compound & system & functional & remark & result \\
\hline
Ge(100)-(2×1) with H-Ge-Ge-H surface dimers & reaction Ge-H* + Ta(NMe2)5 → Ge-NMe2* + TaH(NMe2)4 (ligand's swap with surface hydrogen), in-plane supercell area 1.28 nm² & r2SCAN+rVV10 & not checked against measurements; the saddle covers only part of the step & activation barrier relative to the adsorbed state 1.23 eV; relative energy of the transition state (zero = separated reactants) 0.39 eV; backward barrier from the adsorbed products 0.60 eV; effective energy barrier including the desorption step (largest climb from any state to any later state) 1.33 eV \\
adsorbate-free InAs(110) & reaction As(CH3)3(g) → As(CH3)2* + CH3* (dissociative adsorption; As(CH3)2 goes to the As atom and CH3 to the In atom) at two bonded surface atoms (bare In and bare As), in-plane supercell area 1.57 nm² & r2SCAN+rVV10 & this method missed its lab check on barriers; a lower path may exist & activation barrier relative to the adsorbed state 2.46 eV; relative energy of the transition state (zero = separated reactants) 1.37 eV; activation energy of the reverse reaction 2.20 eV \\
low-cristobalite SiO$_2$(101) surface with 4.9 F per 100 Å² & etch step (*O)2SiF2 + CF3(g) → (*O)SiF2• + *OCF3 (CF3• breaking the Si-O back bond, from the O side; once the site has reacted with 1 HF), A$_{cell}$ = 1.63 nm² & RPBE//r2SCAN+rVV10 & r2SCAN+rVV10 missed its lab check on barriers; a lower path may exist; other bonds change too; semilocal DFT tends to lower or remove radicals' barriers & activation barrier relative to the adsorbed reactants 2.83 eV; transition state energy E$_{TS}$ referenced to the free reactants 3.02 eV; reverse barrier height 2.35 eV; largest energy rise from any state to a later one on the reaction profile (overall barrier) 3.02 eV \\
otherwise clean 1 ML Ge/Si(001)-(2×1) & reaction SiHCl* → SiCl* + H* (decomposition of an adsorbed fragment; the group's H moves to a surface Ge atom that is bonded to its site) bridging neighbouring atoms of two dimers in one row (Ge and Ge), in-plane supercell area 2.36 nm² & r2SCAN+rVV10 & this method missed its lab check on barriers; the reference surface relaxed to a lower form & forward activation energy 0.99 eV \\
clean AlN(10-10) & reaction GeH4(g) → GeH3* + H* (dissociative adsorption; GeH3 goes to the N atom and H to the Al atom) at two bonded surface atoms (bare Al and bare N), 1.23 nm² cell & HSE06-D3(BJ)//r2SCAN+rVV10 & r2SCAN+rVV10 missed its lab check on barriers & activation barrier relative to the adsorbed state 0.24 eV; relative energy of the transition state (zero = separated reactants) -0.44 eV; activation energy of the reverse reaction 1.81 eV \\
non-crystalline Al$_2$SiO$_5$ & reaction Si-O + HCl → Si-Cl + H-O of one molecule with one Si-O bond, averaged over 2 representative bonds & r2SCAN+rVV10 & barely checked against measurements; a learned potential made the glass; probably about 0.2 eV too low, to judge by coupled cluster on molecules; the search is unsure in glasses with a metal; many such bonds gave no path; the molecule may have easier ways to react; at some sites it includes the molecule's move from another atom, where it may react more easily & activation energy relative to the molecule's lowest-energy state next to the bond 2.14 eV \\
amorphous Si2N2O & reaction Si-N + H2S → Si-SH + H-N of one molecule with one Si-N bond, at the bond with the lowest transition state found & r2SCAN+rVV10 & barely checked against measurements; a learned potential made the glass; probably about 0.2 eV too low, to judge by coupled cluster on molecules; the attacked bond doesn't fully break & activation energy relative to the molecule's lowest-energy state next to the bond 0.86 eV \\
clean w-ZnO(10$\bar{1}$0) & ligand transfer O* + SOF2 → O-SOF* + F*, which hands F to a top Zn atom (originally bonded to 3 O), 1.34 nm² slab cell & r2SCAN+rVV10 & not checked against measurements & activation barrier relative to the adsorbed state 0.43 eV; apparent activation barrier relative to the separated reactants -0.53 eV; activation energy of the reverse reaction 1.68 eV \\
Si(100)(2×1) with two H atoms per dimer (one on each Si) & etch step H2O2(g) → H2O (near the surface, with no covalent bond to it) + O (on the site's neighbour Si and a further Si), with the surface's Si-Si parted (the first reaction of H2O2 near the Si-Si back bond of (*Si)2(*SiH)SiH; biaxially strained by +2%), A$_{cell}$ = 1.23 nm² & HSE06-D3(BJ)//r2SCAN+rVV10 & r2SCAN+rVV10 missed its lab check on barriers; another bond may react more easily & activation barrier relative to the adsorbed reactants 1.10 eV; transition state energy E$_{TS}$ referenced to the free reactants 0.83 eV; reverse barrier height 5.80 eV; largest energy rise from any state to a later one on the reaction profile (overall barrier) 1.10 eV \\
bare GaN(10$\bar{1}$0) slab with one Mg replacing the nearest like top-layer atom that is not bonded to the active site & reaction NH3(g) → NH2* + H* (dissociative adsorption; NH2 goes to the Ga atom and H to the N atom) at two bonded surface atoms (bare Ga and bare N), in-plane supercell area 1.32 nm² & HSE06-D3(BJ)//r2SCAN+rVV10 & r2SCAN+rVV10 missed its lab check on barriers; the adsorbed state is at another site & activation barrier relative to the adsorbed state 0.91 eV \\
hydroxylated bixbyite In2O3(111), with 3.4 bridging OH per nm² & reaction OH* + tBuOH → OtBu* + H2O (surface group's replacement), 1.78 nm² cell & ωB97M-V//r2SCAN+rVV10 & not checked against measurements; the barrier may be largely the molecule's release from another site; the product isn't quite the equation's & activation barrier relative to the adsorbed state 0.37 eV; relative energy of the transition state (zero = separated reactants) -0.96 eV; backward barrier from the adsorbed products 0.01 eV; effective energy barrier including the desorption step (largest climb from any state to any later state) 0.95 eV \\
diamond(001) (2×1), H-covered apart from the site & reaction NH3(g) → NH2* + H* (dissociative adsorption) at the two atoms of one dimer (bare C and bare C), in-plane supercell area 1.01 nm² & HSE06-D3(BJ)//r2SCAN+rVV10 & r2SCAN+rVV10 missed its lab check on barriers & activation barrier relative to the adsorbed state 0.61 eV; relative energy of the transition state (zero = separated reactants) 0.38 eV; activation energy of the reverse reaction 3.37 eV \\